Computed values

crystal; space group; case; theory; remark; result
SnAgGe; F-43m; on the lattice of SnPtGe; r²SCAN+rVV10; doubtful; mean magnitude of the group velocity on the Fermi surface 9.806 10⁵ m/s
ScLa₂Y; I-4m2; -; DFT-PBEsol; -; "mean magnitude of the group velocity on the Fermi surface 2.658 10⁵ m/s; polycrystalline shear modulus in the Voigt-Reuss-Hill approximation 14.18 GPa; Hill-averaged Young's modulus 37.52 GPa; elastic stiffness constant C11 40.71 GPa; elastic stiffness constant C12 34.59 GPa; elastic stiffness constant C13 28.69 GPa"